Simulation summary

| compound | symmetry | functional | result |
|---|---|---|---|
| zinc ultraphosphate (ZnP4O11) | P21/c | r2SCAN | average Bader volume of Zn 8.4 Å3; average Bader volume of P 2.9 Å3; average Bader volume of O 16.4 Å3 |
| K3Tl2US6 | P-1 | r2SCAN+rVV10 | average Bader volume of K 21.3 Å3; average Bader volume of Tl 26.7 Å3; average Bader volume of U 17.9 Å3; average Bader volume of S 31.7 Å3 |
| tavorite lithium nickel fluorosulfate | - | r2SCAN+U | average Bader volume of Li 3.3 Å3; average Bader volume of Ni 8.8 Å3; average Bader volume of S 3.4 Å3; average Bader volume of O 14.5 Å3; average Bader volume of F 13.1 Å3 |
| Ba3Mn2HfO9 | P63/mmc | r2SCAN+U | average Bader volume of Ba 21.4 Å3; average Bader volume of Mn 6.7 Å3; average Bader volume of Hf 9.7 Å3; average Bader volume of O 12.4 Å3 |
| ZrTi5 | P-62m | r2SCAN | average Bader volume of Zr 22.8 Å3; average Bader volume of Ti 17.3 Å3 |
| NbNiSi2 | P4/nmm | r2SCAN | average Bader volume of Nb 13.8 Å3; average Bader volume of Ni 11.6 Å3; average Bader volume of Si 14.8 Å3 |
| In11Sn | P6/mmm | r2SCAN | average Bader volume of In 26.3 Å3; average Bader volume of Sn 29.6 Å3 |
| LiCa2RuO6 | P21/c | r2SCAN | average Bader volume of Li 2.9 Å3; average Bader volume of Ca 11.3 Å3; average Bader volume of Ru 8.7 Å3; average Bader volume of O 13.0 Å3 |
| YPdP | Pnma | r2SCAN | average Bader volume of Y 14.3 Å3; average Bader volume of Pd 19.0 Å3; average Bader volume of P 20.6 Å3 |
| HfZr6Zn2 | P-1 | r2SCAN | average Bader volume of Hf 22.8 Å3; average Bader volume of Zr 20.3 Å3; average Bader volume of Zn 21.6 Å3 |
| C14H12AgN3O5 | P-1 | r2SCAN+rVV10 | average Bader volume of Ag 22.9 Å3; average Bader volume of C 9.0 Å3; average Bader volume of O 15.4 Å3; average Bader volume of N 10.0 Å3; average Bader volume of H 6.1 Å3 |
| K2CuP2O7 | P-421m | r2SCAN+U | average Bader volume of K 19.3 Å3; average Bader volume of Cu 12.1 Å3; average Bader volume of P 3.0 Å3; average Bader volume of O 16.7 Å3 |
| SrGa | Cmcm | r2SCAN | average Bader volume of Sr 23.6 Å3; average Bader volume of Ga 38.9 Å3 |
| Cr3GaCN | P-3m1 | r2SCAN | average Bader volume of Cr 9.1 Å3; average Bader volume of Ga 17.2 Å3; average Bader volume of C 10.0 Å3; average Bader volume of N 10.0 Å3 |
| Li3Y2NpSe6 | C2/m | r2SCAN | average Bader volume of Li 4.2 Å3; average Bader volume of Y 15.1 Å3; average Bader volume of Np 21.6 Å3; average Bader volume of Se 36.7 Å3 |
| NaLi2AlH6 | R3 | r2SCAN | average Bader volume of Na 9.1 Å3; average Bader volume of Li 3.6 Å3; average Bader volume of Al 4.6 Å3; average Bader volume of H 12.3 Å3 |